Formula	Symmetry	Case	Method	Remark	Result
Ni3Se	Cmcm	on the lattice of Pd3Se	vdW-DF2	-	net magnetic moment μ 0.11 μB/atom
CaPdAgSn₂	#5	-	r2SCAN	-	enthalpy of formation -0.48 eV atom⁻¹
Sn₄Si₃	#160	+1% biaxial strain in the (0001) plane	r2SCAN	-	density of states N(E) averaged over approximately E_F ± 0.4 eV 0.082 states/eV per atom; total energy per atom referenced to zero strain 2.111 meV/atom; average of the two in-plane principal stresses (tension taken as positive) 1.185 GPa
Co5Ni4	I4/mmm	+2.25% shear strain between [001] and [110]	PET-OMat-S (machine-learned potential)	-	total energy per atom referenced to zero strain 2.343 meV/atom; shear stress τ 3.113 GPa
MoRu₁₂	#204	-	HSE06	-	calculated energy band gap 0.00 eV
Ca₂CoAlO₆	#12	on the lattice of Ca2IrAlO6	PBEsol	-	net magnetic moment μ 0.20 μB/atom
Zr4TiN5	C2/m	-	r2SCAN	-	V/N 13.7 Å3/atom
BaCaLi₂Bi₄	#74	-	vdW-DF2	doubtful	density of states N(E) averaged over approximately E_F ± 0.4 eV 0.644 states/eV per atom